We ran DFT (r2SCAN) on α-MnAs [P63/mmc] and found that its theoretical density is 6.21 g/cm3, its formation energy with respect to competing phases is -72 meV/atom, its crystal binding energy relative to isolated atoms is 3.50 eV/atom and its density of states at the Fermi energy is 0.40 per eV per atom. In experiments on it, the density is 6.18 g/cm³.
We ran DFT (r2SCAN) on MgAlBO$_4$ [Pnma, orthorhombic] and found that its theoretical density is 3.46 g/cm3, its formation energy with respect to competing phases is -12 meV/atom and its crystal binding energy relative to isolated atoms is 6.29 eV/atom. As measured, it has a density of 3.42 g/cm³ (sinhalite).
We ran r2SCAN+rVV10 on Na$_3$LuBr$_6$ [C2, monoclinic] and found that its theoretical density is 4.07 g/cm3, its formation energy with respect to competing phases is 5 meV/atom and its crystal binding energy relative to isolated atoms is 3.59 eV/atom.
When Mg2Ni2Si [Immm] is calculated with DFT (r2SCAN), the theoretical density is 4.42 g/cm3, the crystal binding energy relative to isolated atoms is 3.85 eV/atom and the density of states at the Fermi energy is 0.369 per eV per atom.
We ran r2SCAN+rVV10 on BaLu$_2$Te$_4$ [Pnma, orthorhombic] and found that its theoretical density is 6.98 g/cm3, its formation energy with respect to competing phases is -43 meV/atom and its crystal binding energy relative to isolated atoms is 4.81 eV/atom.
When LiIr$_3$ [P$\bar{6}$m2, hexagonal] is calculated with DFT-PBE, the theoretical density is 17.00 g/cm3, the crystal binding energy relative to isolated atoms is 5.92 eV/atom and the density of states at the Fermi energy is 1.09 per eV per atom.
We ran DFT (r2SCAN) on Ni$_3$Cu$_2$Be$_4$Zn$_2$ [I4/mmm, tetragonal] (spin polarisation off) and found that its theoretical density is 7.11 g/cm3, its crystal binding energy relative to isolated atoms is 3.92 eV/atom and its density of states at the Fermi energy is 0.35 per eV per atom.
We ran r2SCAN+rVV10 on CaMg$_2$As$_2$ [P$\bar{3}$m1, trigonal] and found that its theoretical density is 3.45 g/cm3, its formation energy with respect to competing phases is -112 meV/atom and its crystal binding energy relative to isolated atoms is 3.53 eV/atom. In the lab, it shows a density of 3.4 g/cm³ (Al2CaSi2 type, X-ray density).
When alpha-ThSi$_2$ (spin polarisation off) is calculated with r2SCAN+rVV10, the theoretical density is 7.83 g/cm3, the crystal binding energy relative to isolated atoms is 5.99 eV/atom and the density of states at the Fermi energy is 0.679 per eV per atom. When ThSi2 (tetragonal, I41/amd) is measured, the density is 7.9 g/cm³ (298 K).
When Ba$_2$BeBi$_2$ [Ibam, orthorhombic] is calculated with r2SCAN+rVV10, the theoretical density is 6.57 g/cm3, the formation energy with respect to competing phases is 81 meV/atom and the crystal binding energy relative to isolated atoms is 3.49 eV/atom.
We ran DFT (r2SCAN) on Re2Pd2Ag [I4/mmm] and found that its theoretical density is 15.12 g/cm3, its formation energy with respect to competing phases is 103 meV/atom, its crystal binding energy relative to isolated atoms is 5.19 eV/atom and its density of states at the Fermi energy is 0.65 per eV per atom.
When chalcopyrite LiAlTe$_2$ is calculated with DFT (r2SCAN), the theoretical density is 3.98 g/cm3, the formation energy with respect to competing phases is -57 meV/atom and the crystal binding energy relative to isolated atoms is 3.28 eV/atom.
We ran r2SCAN+rVV10 on K$_2$PdH$_4$ [I4/mmm, tetragonal] and found that its theoretical density is 2.49 g/cm3, its formation energy with respect to competing phases is -27 meV/atom and its crystal binding energy relative to isolated atoms is 2.58 eV/atom.
We ran r2SCAN+rVV10 on HfBrCl [P3m1, trigonal] and found that its theoretical density is 7.27 g/cm3, its formation energy with respect to competing phases is 51 meV/atom and its crystal binding energy relative to isolated atoms is 4.75 eV/atom.
When Cs$_2$YbI$_4$ [Cmce, orthorhombic] (spin polarisation off) is calculated with r2SCAN+rVV10, the theoretical density is 4.53 g/cm3 and the crystal binding energy relative to isolated atoms is 3.14 eV/atom.
When CaO$_2$ [I4/mmm, tetragonal] is calculated with r2SCAN+rVV10, the theoretical density is 3.39 g/cm3 and the crystal binding energy relative to isolated atoms is 4.79 eV/atom. Measurements on CaO2 (I4/mmm) find a density of 3.23 g/cm³.
When CsCaP [P6$_3$/mmc, hexagonal] is calculated with r2SCAN+rVV10, the theoretical density is 3.03 g/cm3, the formation energy with respect to competing phases is 255 meV/atom and the crystal binding energy relative to isolated atoms is 2.93 eV/atom.
We ran DFT (r2SCAN) on Cu$_6$GaAl [P4/mmm, tetragonal] and found that its theoretical density is 8.21 g/cm3, its formation energy with respect to competing phases is 9 meV/atom, its crystal binding energy relative to isolated atoms is 3.87 eV/atom and its density of states at the Fermi energy is 0.30 per eV per atom.
When AcRh6GaGe3 [I4mm] is calculated with DFT (r2SCAN), the theoretical density is 9.83 g/cm3, the formation energy with respect to competing phases is 137 meV/atom, the crystal binding energy relative to isolated atoms is 5.20 eV/atom and the density of states at the Fermi energy is 0.40 per eV per atom.
We ran DFT (r2SCAN) on LaNi2Th2N5 [Immm] and found that its theoretical density is 9.50 g/cm3, its formation energy with respect to competing phases is -5 meV/atom, its crystal binding energy relative to isolated atoms is 6.10 eV/atom and its density of states at the Fermi energy is 0.30 per eV per atom.
When YbGaGeH [P3m1, trigonal] is calculated with DFT (r2SCAN), the theoretical density is 7.91 g/cm3, the formation energy with respect to competing phases is 18 meV/atom, the crystal binding energy relative to isolated atoms is 3.30 eV/atom and the density of states at the Fermi energy is 0.07 per eV per atom.
When Na$_3$YBr$_6$ [P$\bar{3}$1c, trigonal] is calculated with r2SCAN+rVV10, the theoretical density is 3.61 g/cm3, the formation energy with respect to competing phases is 16 meV/atom and the crystal binding energy relative to isolated atoms is 3.58 eV/atom.
When La$_3$Te$_2$Br$_2$ [R$\bar{3}$m, rhombohedral] is calculated with vdW-DF3-opt2, the theoretical density is 5.88 g/cm3, the formation energy with respect to competing phases is 36 meV/atom and the density of states at the Fermi energy is 0.80 per eV per atom.
We ran DFT (r2SCAN) on Sb(PO$_4$)F$_2$ [P4/n, tetragonal] and found that its theoretical density is 3.25 g/cm3 and its crystal binding energy relative to isolated atoms is 4.53 eV/atom.